Computed values

crystal  symmetry  theory  400–700 nm absorption cross section per volume of a sphere in water in the small-particle limit [μm²/μm³]  700–1350 nm absorption cross section per volume of a sphere in water in the small-particle limit [μm²/μm³]
Pa2Ru6P  Fm-3m  DFT-r2SCAN  8.7  4.9
SrMg3Au  P21/m  DFT-r2SCAN  21  3.9
La5Pd2Ge5  C2/m  DFT-r2SCAN  15  5.8
ScCmO4  P4/mmm  DFT-r2SCAN  18  14
BaCaNiZn  R3m  r2SCAN+rVV10  31  6.9
YIrIn  P-62m  DFT-r2SCAN  15  5.6
MgNi4Zn8  I4/mmm  DFT-r2SCAN  16  5.2
CoNi3Cu  R3m  DFT-r2SCAN  15  3.6